| Crystal | Space group | Case | Theory | Remark | Result | measured |
|---|---|---|---|---|---|---|
| TiV3O8 | P2/m | - | r2SCAN | - | density of states N(E) averaged over approximately EF ± 0.4 eV 0.399 states/eV per atom; spin polarization near the Fermi level 99.65 %; maximum atom-resolved spin moment 1.305 Bohr magnetons | - |
| tetragonal Fe5B2Si | I4/mcm | -2.4% biaxial strain in (001), no Poisson relaxation | LDA | - | density of states N(E) averaged over approximately EF ± 0.4 eV 0.933 states/eV per atom; spin polarization near the Fermi level -38.55 %; maximum atom-resolved spin moment 1.727 Bohr magnetons | - |
| MgNiTi4O8 | F-43m | - | PET-OMat-S (machine-learned potential) | - | softest optical mode frequency at q = 0 (negative if unstable) 130.8 cm^-1 | - |
| KNaO8I2 | R-3m | - | SevenNet-l3i5+D3(BJ) (machine-learned potential) | without LO-TO splitting | maximum zone-center phonon frequency (no LO-TO splitting) 842 cm^-1 | - |
| trigonal Sc2GeSb2S7 | P-3m1 | - | HSEsol | - | calculated band gap 1.02 eV | - |
| orthorhombic AlC2N | P2221 | - | SevenNet-0 (machine-learned potential) | - | elastic Debye temperature θD 896.7 K | - |
| tetragonal Cs3TaO8 | I-42m | -1.5% equibiaxial strain in (110) | PBEsol | - | calculated smallest direct gap 3.264 eV | - |
| orthorhombic SiZr3O8 | Pmm2 | - | PBEsol | doubtful: it includes the strain energy of another functional's geometry | formation enthalpy -3.15 eV/atom | - |
| orthorhombic niobium digermanide | Fddd | - | PBE | - | cell length a 5.027 angstrom; b 8.836 angstrom; lattice parameter c 8.919 angstrom; mass density 7.987 g cm⁻³; average nearest-neighbor distance ⟨dNN⟩ 2.648 angstrom; closest interatomic contact involving niobium 2.681 angstrom | NbGe2 (CrSi2 type, P6222): density = 8.295 g/cm³ (X-ray density) |
| monoclinic Nb2WTiO8 | Pm | +0.8% equibiaxial strain in (001) | PBE | - | calculated band gap 0.00 eV | - |
| orthorhombic lead tetrafluorostannate | C2221 | +1% equibiaxial strain in (010) | HSE06@PBE | - | calculated smallest direct gap 4.170 eV | unstrained PbSnF4 (fluorite, Fm-3m): band gap = 3.5 eV (quenched to room temperature) |
| RuNiGeSi | Pm | - | PBEsol | - | mean first-shell distance at the Ru site 2.550 angstrom | - |
| rhombohedral ordered In0.2Al0.8N | R3m | - | PBE | - | atomic volume 11.7 A^3/atom | - |
| tetragonal LiCuO | I4/mmm | +1.12% shear, axes [110] and [001] | PBEsol+D3(BJ) | - | directionally averaged hole effective mass (harmonic mean) 2.545 m_0; E_strain 0.106 meV per atom; shear stress σs 0.270 GPa | - |
| orthorhombic Ag2AuSn | Pmmn | - | PBE | doubtful: it includes the strain energy of another functional's geometry | formation enthalpy -0.02 eV/atom | - |
| W3Re | R-3m | on the lattice of W3Mn | r2SCAN | - | density of states N(E) averaged over approximately EF ± 0.2 eV 0.602 states/eV per atom; Fermi-surface average of vF 7.548 10⁵ m/s | - |
| SnSiO4 | C2 | - | SevenNet-0 (machine-learned potential) | - | bulk modulus 21 GPa | - |
| trigonal BaSr2Ti3O9 | P-3m1 | +0.75% equibiaxial strain in (0001) | PBEsol | - | out-of-plane strain ε⊥ for the (0001) orientation -0.454 % | - |
| hexagonal SrLiSn | P63/mmc | - | MACE-MPA-0 (machine-learned potential) | - | elastic constant C44 15.42 GPa; polycrystalline Poisson's ratio ν (Hill average) 0.180; polycrystalline longitudinal sound velocity 3.445 km/s; polycrystalline transverse sound velocity 2.151 km/s; elastic Debye temperature θD 229.8 K | - |
| FeSi-type RuSi | P213 | +0.75% uniaxial strain along [001] | PBE | - | E_strain 0.348 meV per atom; uniaxial stress (+ tensile, − compressive) 1.265 GPa | - |
| B2 MnPd | Pm-3m | +2% uniaxial strain along [001] | r2SCAN | - | density of states N(E) averaged over approximately EF ± 0.4 eV 0.460 states/eV per atom; maximum atom-resolved spin moment 4.165 Bohr magnetons; E_strain -2.389 meV per atom; uniaxial stress (+ tensile, − compressive) -2.371 GPa | unstrained MnPd (P4/mmm): ordered moment = 4.4 μB (for Mn, neutron diffraction) |
| orthorhombic Fe2Co3Ni3 | Pmmm | +1.5% equibiaxial strain in (001) | CHGNet 0.3.0 (machine-learned potential) | - | E_strain 1.319 meV per atom; ⟨σ∥⟩ (tension positive) 1.148 GPa | - |
| tetragonal Pb2TiTaO6 | P4/mmm | +0.5% axial strain in the [100] direction | PBEsol | doubtful | net magnetic moment μ 0.06 μB per atom | - |
| monoclinic ZrGe2SiS8 | C2/m | - | LDA | - | atomic volume 18.5 A^3/atom | - |